Calculated properties

Compound	Theory	Remark	Result
the reaction RuO(CH2CHCHCH2)* → RuO* + CH2CHCHCH2* on Ru(10-11)	harmonic transition-state theory on r2SCAN+rVV10//rev-vdW-DF2	the same calculation in rev-vdW-DF2 missed its lab check on barriers	log10 k_fwd (s⁻¹) at 200 °C 3.8; log10 k_fwd (s⁻¹) at 300 °C 5.3; log10 k_fwd (s⁻¹) at 400 °C 6.4; common logarithm of the rate constant of the back reaction in s⁻¹ per site, at 300 °C and unit coverages 3.8
step in which adsorbed C2H5 and adsorbed O react to give adsorbed C2H4 and adsorbed OH on Mo(111)	harmonic transition-state theory on r2SCAN+rVV10//rev-vdW-DF2	the same calculation in rev-vdW-DF2 missed its lab check on barriers	log10(k_f/s⁻¹) at 200 °C, per site at unit coverages 2.6; log10(k_f/s⁻¹) at 300 °C, per site at unit coverages 4.4; log10(k_f/s⁻¹) at 400 °C, per site at unit coverages 5.6; common logarithm of the rate constant of the back reaction in s⁻¹ per site, at 300 °C and unit coverages 6.5